Simulation summary

formula & symmetry & case & theory & remark & ω_max(Γ) [cm⁻¹] \\
\hline
CGe3 & P-4m2 & - & DFT (PBEsol) & without LO-TO splitting & 551 \\
TaRu3 & P63/mmc & - & DFT (PBEsol) & without LO-TO splitting & 234 \\
HgNaO4Sb & I-4 & - & HSE06 hybrid DFT & doubtful: it relaxed to a cell whose proportions differ from the given one's by over 8%; without LO-TO splitting & 748 \\
L12 AgPt3 & Pm-3m & - & DFT-LDA & without LO-TO splitting & 213 \\
F6NaScSr & P312 & - & DFT (PBEsol) & doubtful: two programs disagree under PBEsol; without LO-TO splitting & 499 \\
AlPdPt2 & Fmmm & - & DFT (PBEsol) & without LO-TO splitting & 312 \\
MoPt3 & Pm-3m & - & PET-OMat-S (machine-learned potential) & without LO-TO splitting & 160 \\
Cl3NaV & P63/mmc & - & MACE-MPA-0 (machine-learned potential) & not the ground state; without LO-TO splitting & 283 \\
GeSi7Sn2 & R3m & - & r2SCAN meta-GGA & without LO-TO splitting & 490 \\
Mo2CrMn3 & R-3m & +0.5% biaxial strain in the (0001) plane & MACE-MPA-0 (machine-learned potential) & without LO-TO splitting & 250 \\
AgBaZn2 & R3m & - & HSE06 hybrid DFT & without LO-TO splitting & 163 \\
GeSi4Sn & I-4m2 & - & GFN1-xTB (tight binding) & without LO-TO splitting & 455 \\
full-Heusler Co2ScSn & - & at 10 GPa & DFT (PBEsol) & without LO-TO splitting & 291 \\
N2NbTa & Pmc21 & - & PET-OMAD-S (machine-learned potential) & without LO-TO splitting & 618 \\
AsFe3Pt3Sb2 & P-6 & on the lattice of Fe3Ni3Sb2As & DFT (PBEsol) & without LO-TO splitting & 384 \\
α-PbO2-type calcium chloride & - & - & r2SCAN meta-GGA & without LO-TO splitting & 258 \\
MoN2Zn & P63/mmc & +1.5% biaxial strain in the (10-10) plane & PET-MAD-S 1.6+D3(BJ) (machine-learned potential) & without LO-TO splitting & 741 \\
zirconium ditelluride & R-3m & at 4.5 GPa & rVV10 & without LO-TO splitting & 222 \\
B4HfTa & Pmmm & - & SevenNet-l3i5 (machine-learned potential) & without LO-TO splitting & 800 \\
MoSeTe & P-3m1 & - & optB88-vdW & without LO-TO splitting & 270 \\
TiCo2Pt & P4/mmm & -0.75% biaxial strain in the (001) plane & SevenNet-l3i5 (machine-learned potential) & without LO-TO splitting & 235 \\
Au4Ta & I4/m & - & r2SCAN meta-GGA & without LO-TO splitting & 144 \\
C2Si3Sn3 & P3m1 & - & r2SCAN meta-GGA & without LO-TO splitting & 798 \\
As2CCa & R-3m & - & PET-MAD-S 1.6 (machine-learned potential) & without LO-TO splitting & 1175 \\